Simulation summary

Ag₄TeSe₂S₃ [C2/m] was studied in HSE06 hybrid DFT (remark: doubtful: it includes the strain energy of another functional's geometry), where its ΔHf equals 0.04 eV atom⁻¹.
Within DFT (PBEsol), Hf4C3 [R-3m] is found to have a ΔHf of -0.89 eV atom⁻¹.
A two-dimensional (2D) nanosheet of InGaS₂Se [Cmc2₁] (1 layer) was studied in rVV10, where its ΔHf equals -0.61 eV atom⁻¹.
RbHgF2Br [P21/m] was studied in r2SCAN meta-GGA, where its ΔHf equals -1.85 eV atom⁻¹.
BaLaBi [I4/mmm] was studied in r2SCAN meta-GGA, where its ΔHf equals -0.95 eV atom⁻¹.
Within r2SCAN meta-GGA, Hf₂Ta₅C₇ [R3̄m] is found to have a ΔHf of -0.88 eV atom⁻¹.
In experiments on AgGaS2 (I-42d), the formation enthalpy is -302.8 kJ/mol (298 K, EMF). Within DFT (PBEsol), AgGaS2 [Pmn21] is found to have a ΔHf of -0.43 eV atom⁻¹.
NaLiRa₂Ag₂As₄ [C222] was studied in SCAN+rVV10, where its ΔHf equals -0.70 eV atom⁻¹.
In₃Au₂Sb₅ [C2/m] was studied in DFT (PBEsol), where its ΔHf equals -0.03 eV atom⁻¹.
Zn₅SSe₄ [I4̄] was studied in DFT-LDA, where its ΔHf equals -0.61 eV atom⁻¹.
NbAuAl [P6̄m2] was studied in MS-B86bl (remark: doubtful: it includes the strain energy of another functional's geometry), where its ΔHf equals -0.35 eV atom⁻¹.
Ti4CdCu [Pmmn] was studied in DFT (PBEsol), where its ΔHf equals -0.06 eV atom⁻¹.
Fe₄CoPdNi₂ [I4mm] was studied in r2SCAN meta-GGA, where its ΔHf equals -0.07 eV atom⁻¹.
CaAgAs [P6̄2m] was studied in revTPSS, where its ΔHf equals -0.81 eV atom⁻¹.
In3Ga5P8 [Fmm2] was studied in r2SCAN meta-GGA, where its ΔHf equals -0.44 eV atom⁻¹.
Mo₄ReS₉Te [Cm] was studied in rVV10, where its ΔHf equals -0.75 eV atom⁻¹.
Within HSE06 hybrid DFT, Zn₄As₇P [P1] (remark: doubtful: it includes the strain energy of another functional's geometry) is found to have a ΔHf of -0.24 eV atom⁻¹.
Hf₃TiZr₈N₄ [C2/m] was studied in SevenNet-l3i5 (machine-learned potential), where its ΔHf equals -0.95 eV atom⁻¹.
alpha-CuAlBr4 [P-42c] was studied in HSE06 hybrid DFT, where its ΔHf equals -1.09 eV atom⁻¹.
HfZr₃N₄O₂ [Amm2] was studied in DFT (PBEsol) (remark: doubtful: it relaxed to a cell whose proportions differ from the given one's by over 8%), where its ΔHf equals -2.26 eV atom⁻¹.
Within mBEEF, HfTiNi₂ [P2₁/m] (remark: doubtful: it includes the strain energy of another functional's geometry) is found to have a ΔHf of -0.50 eV atom⁻¹.
Within DFT (PBEsol), Sr₈Cd₂In₂SnSi₃ [Fmm2] is found to have a ΔHf of -0.42 eV atom⁻¹.
A two-dimensional (2D) nanosheet of Sn₂TeS₆ [P3̄1m] (1 layer) was studied in TM (remark: doubtful: it includes the strain energy of another functional's geometry), where its ΔHf equals -0.34 eV atom⁻¹.
Ni₁₂Sn₃Bi [P4/mmm] was studied in r2SCAN meta-GGA, where its ΔHf equals -0.04 eV atom⁻¹.
PdCo₃SiGe₃ [Cm] was studied in SevenNet-l3i5 (machine-learned potential), where its ΔHf equals -0.30 eV atom⁻¹.
Experimentally, AgF (Fm-3m) has a formation enthalpy of -202.9 kJ/mol (298 K). Within DFT (PBEsol), AgF [P63/mmc] is found to have a ΔHf of -0.87 eV atom⁻¹.
B19 WIr was studied in DFT-LDA (remark: doubtful: it includes the strain energy of another functional's geometry), where its ΔHf equals -0.32 eV atom⁻¹.
Within MACE-MPA-0 (machine-learned potential), YPd₂Si [Pnma] is found to have a ΔHf of -0.99 eV atom⁻¹.
Within PET-MAD-S 1.6 (machine-learned potential), Sc₂As [P6̄2m] is found to have a ΔHf of -1.08 eV atom⁻¹.
Within HSE06 hybrid DFT, CoIn5 [I4/mcm] (remark: doubtful: it includes the strain energy of another functional's geometry) is found to have a ΔHf of 0.14 eV atom⁻¹.
Within HSE06 hybrid DFT, RuPtNiAl3 [P4mm] (remark: doubtful: it includes the strain energy of another functional's geometry) is found to have a ΔHf of -0.96 eV atom⁻¹.
K2NiF4-type Sr₂CrO₄ was studied in DFT-LDA (remark: doubtful: it includes the strain energy of another functional's geometry), where its ΔHf equals -2.93 eV atom⁻¹.